First-principles data

| formula | space group | method | E_f [eV atom⁻¹] | experiment |
|---|---|---|---|---|
| Ca3Pd2Sn3 | C2/m | r2SCAN meta-GGA | -0.74 | - |
| Ba₆RhAgAu | No. 163 | r2SCAN meta-GGA | -0.33 | - |
| RbTl2InBr4 | P2/m | r²SCAN+rVV10 | -1.12 | - |
| MoFeP | No. 11 | r2SCAN meta-GGA | -0.43 | - |
| Y₅Mg₄Ga | No. 123 | r2SCAN meta-GGA | -0.23 | - |
| Mg₈Pt₂Si | No. 71 | r2SCAN meta-GGA | -0.44 | - |
| WMo | C2/m | r2SCAN meta-GGA | 0.01 | - |
| Zr₃Ni₂Si₄ | No. 12 | r2SCAN meta-GGA | -0.88 | - |
| Fe13Ir3 | Amm2 | r2SCAN meta-GGA | -0.10 | - |
| BaTiO₃ | No. 15 | r2SCAN meta-GGA | -3.29 | BaTiO3 (tetragonal, P4mm): formation enthalpy -1641 kJ/mol |
| CuInHfTe₃ | No. 11 | r²SCAN+rVV10 | -0.56 | - |
| Ag₃TeSe₃Br | No. 160 | r²SCAN+rVV10 | -0.15 | - |